First-principles data

| Crystal | Space group | Functional | Result | lab value |
|---|---|---|---|---|
| hcp Tm (101̄0) surface | P6₃/mmc | DFT (r2SCAN) | surface energy per unit area 1.13 J m-2 | - |
| Mn₃Si | I4mm | DFT (r2SCAN) | density 6.36 g/cm3; cohesive energy Ec 3.81 eV/atom; total DOS at the Fermi energy 0.609 per eV per atom | Mn3Si (β): density = 6.6 g/cm³ (high-temperature form) |
| Ba₃Mn₂O₈ | R3̄m | DFT (r2SCAN) | elongation of the equilibrium crystal shape 1; equilibrium crystal shape (ECS) flatness 1.26; Wulff area ratio A_{hkl}/A_total for the dominant form 25 %; average surface energy γ_avg of the Wulff particle 0.62 J m-2; formation energy E_f of 5 nm NPs -2.484 eV/atom; sphericity of the equilibrium crystal shape 0.942 | - |
| TlYP2Se6 | P21 | a fit to the RPA's screening (on r2SCAN's bands) | inverse screening length 1.20 Å⁻¹ | - |